First-principles data

r²SCAN gives NaCl-type BaO a formation energy of -2.77 eV per atom. As measured, it has a formation enthalpy of -553.5 kJ/mol.
r²SCAN gives Ti5Ga3Al in P6_3/mcm (remark: the magnetic order is undecided) a largest atomic moment of 0.52 μB, a magnetisation of 0.00 T, a size of the spin polarisation at Fermi level of 0.00 % and a lead of parallel spins over the best other order of -3 meV per magnetic atom.
r²SCAN gives Rb2Zn5As4 in Cmcm a magnetic moment of 0.00 μB per atom.
HSE gives Ca5Ge3O11 in P-1 a calculated band gap of 5.23 eV.